Calculated properties

According to DFT (r2SCAN), Co2ZrGa Heusler alloy has a L* (CIELAB colour) of 74, a CIELAB red-green coordinate a* of 1, a colour coordinate b* of -5 and a colour coordinate C* (CIELAB) of 5.

At the DFT (r2SCAN) level, Mg4ZnGa (R-3m, rhombohedral) shows a L* (CIELAB colour) of 75, a CIELAB red-green coordinate a* of -13, a colour coordinate b* of -23 and a colour coordinate C* (CIELAB) of 27.

According to DFT (r2SCAN), Ta2NbRh (Ama2, orthorhombic) has a L* (CIELAB colour) of 85, a CIELAB red-green coordinate a* of -1, a colour coordinate b* of -1 and a colour coordinate C* (CIELAB) of 2.

At the DFT (r2SCAN) level, Zr6NbIr5 (Cmmm) shows a L* (CIELAB colour) of 81, a CIELAB red-green coordinate a* of 1, a colour coordinate b* of 4 and a colour coordinate C* (CIELAB) of 4.